{"compound": "wurtzite AlN", "space_group": "P63mc", "system": "As substituting for Al, neutral", "method": "r²SCAN", "d(As–N) for the 3 closest N atoms [Å]": 1.94, "spring constant along the As–N axis for each of the 3 nearest N atoms [eV/Å²]": 8.6, "separation between arsenic and its 4th closest neighboring nitrogen atom [Å]": 2.66, "bond-stretching force constant k between As and its 4th closest N atom [eV/Å²]": 0.7}